{"compound": "Pt2Ti5V", "space_group": "P-4m2", "method": "r2SCAN + spin-orbit coupling", "magnetocrystalline anisotropy coefficient [MJ/m³]": -0.20, "E_MCA [meV per magnetic atom]": -0.16}